Calculated properties

Measurements on ZrSiO4 (phase not stated) find a shear modulus of 109 GPa (isotropic average). Measurements on ZrSiO4 (zircon, I41/amd) find a Young's modulus of 206 GPa. PBE gives ZrSiO4 [F-43m] a modulus of rigidity (Hill average) of 20.21 GPa and an aggregate Young's modulus Y (VRH) of 56.91 GPa. PBEsol gives Ti3Nb2N5 [R-3m, #166] (+0.8% (10-10) biaxial strain) a (10-10) out-of-plane strain of -0.609 %.